First-principles data

According to vdW-DF2, ethyl alcohol adsorbed on an uncovered cobalt (0001) surface (adsorbed as the whole molecule, 1.19 per square nanometre) (remark: the same calculation in r2SCAN+rVV10 missed its lab check) has an adsorption energy (negative if bound) of -0.47 eV. At the ωB97M-V//r2SCAN+rVV10 level, F adatom on clean amorphous HfO2 (coverage of 0.84 nm⁻²) (remark: not checked against measurements; one small patch, and a learned potential made the glass) shows an adsorption energy (negative if bound) of -3.14 eV and an adsorption energy (against half a free F2 molecule) of -2.32 eV. According to RPBE-D3//r2SCAN+rVV10, HCl on Si(100)(2×1) with a single NH2 and a single H on each dimer, the NH2 groups aligned on one side of the row (adsorbed as the whole molecule, 0.85 per square nanometre) (remark: not checked against measurements; at best metastable, as a reacted form is lower in r2SCAN+rVV10) has an adsorption energy (negative if bound) of -0.23 eV. According to rev-vdW-DF2//r2SCAN+rVV10, H2O/a-SiO2 with 4.1 surface Si-CH3 groups per nm² (adsorbed as the whole molecule, 0.69 per square nanometre) (remark: not checked against measurements; one small patch, and a learned potential made the glass) has an adsorption energy (negative if bound) of -0.39 eV. According to optB88-vdW//rev-vdW-DF2, Ni(Me-amd)2 adsorbed on Ni-terminated δ-Ni2Si(100) (axes b < a < c) (Me-amd: N,N'-dimethylacetamidinate) (remark: the same calculation in rev-vdW-DF2 missed its lab check) has an adsorption energy (negative if bound) of -4.39 eV and a formation energy (against Ni(s), CH4(g), NH3(g) and H2(g)) of 5.82 eV. At the r2SCAN+rVV10 level, atomic H adsorbed on amorphous Al2O3 with 7.2 F per nm² (coverage 0.90 per nm²) (remark: not checked against measurements; one small patch, and a learned potential made the glass; the surface is metastable, as it has a lower form) shows an adsorption energy (negative if bound) of -0.88 eV and an adsorption energy (against half a free H2 molecule) of 1.45 eV. At the vdW-DF2 level, AlCl3 adsorbed on bare Ti(0001) (coverage 0.84 per nm², intact) (remark: the same calculation in r2SCAN+rVV10 missed its lab check; may include a change of the slab's magnetic state; counts from the monomer, though the vapour can be largely dimers; at best metastable, as a reacted form is lower in r2SCAN+rVV10) shows an adsorption energy (negative if bound) of -2.79 eV. According to r2SCAN+rVV10, aniline adsorbed on bare hexagonal La2O3(0001) (adsorbed as the whole molecule, 0.83 per square nanometre) has an adsorption energy (negative if bound) of -1.16 eV.